[PBE] C14 Laves phase Au2K: average DOS within approximately ±0.4 eV of the Fermi level = 0.251 states/eV per atom
[PBE] W2Nb (I4/mmm, no. 139), (100) surface, 8.0 Å thick film: work function φ = 4.04 eV
[PBEsol] MnFeNi (P3m1), (11-20) surface, 6.1 Å film (remark: doubtful): work function φ = 4.54 eV
[BLYP] Pb4S2SeTe (R3m, no. 160), (11-20) surface, 4.4 Å thick film: IP = 4.46 eV